ScNi4Be8 (#139)
functional: r2SCAN
formation energy per atom: -0.30 eV atom⁻¹